We ran DFT-LDA on InGaNSb (space group P3m1) (under biaxial strain of -1% in the (0001) plane) (remark: doubtful) and found that its Fermi-surface average of vF is 4.561 10⁵ m/s.